Compound	Symmetry	Case	Theory	Result
HfTaSe3Te	Pm	-	PBE+D3(BJ)	DOS within ~0.4 eV of EF 0.413 states/eV per atom
ZrTiSi₂ (zirconium titanium silicide)	Pmn2₁	-	r²SCAN+rVV10	DOS within ~0.4 eV of EF 0.338 states/eV per atom
CaNiH₃ (calcium nickel hydride)	Pm-3m	-	DFT-LDA	DOS within ~0.4 eV of EF 0.165 states/eV per atom
InGaTe₂ (indium gallium telluride)	R-3m	-	r2SCAN meta-GGA	DOS within ~0.4 eV of EF 0.355 states/eV per atom
HfTi₂N₃ (hafnium titanium nitride)	Immm	-	GGA-PBEsol	DOS within ~0.4 eV of EF 0.396 states/eV per atom; isotropically averaged Drude plasma energy 7.106 eV; direction-averaged ρλ 7.188 10⁻¹⁶ Ω m²; ΔE_mix vs. Fm-3m HfN and Fm-3m TiN 22.98 meV/atom
NbSeTe	P3m1	neutral Nb interstitial, 36-atom cell	rev-vdW-DF2	DOS within ~0.4 eV of EF 0.564 states/eV per atom
SnMoS4	Pmmn	Br substituting for S (next to 2 Mo and 1 Sn), 1 in 16	optB88-vdW	DOS within ~0.4 eV of EF 0.312 states/eV per atom
SnGe	P-3m1	P substituting for Ge (next to 1 Ge and 3 Sn), 25% P	r²SCAN+D3(BJ)	DOS within ~0.4 eV of EF 0.180 states/eV per atom
HfZrC₂ (hafnium zirconium carbide)	R-3m	-	GGA-PBE	DOS within ~0.4 eV of EF 0.153 states/eV per atom
TaMoS₄ (tantalum molybdenum sulfide)	P-6m2	-	PBE+D3(BJ)	DOS within ~0.4 eV of EF 0.330 states/eV per atom
Sr4PtAu3As4	P63/mmc	neutral H interstitial, 24-atom cell	GGA-PBE	DOS within ~0.4 eV of EF 0.217 states/eV per atom
TiC (titanium carbide)	R-3m	neutral interstitial C (Cᵢ), biaxially strained by +3% in the (111) plane, cell of 32 atoms	optB86b-vdW	DOS within ~0.4 eV of EF 0.200 states/eV per atom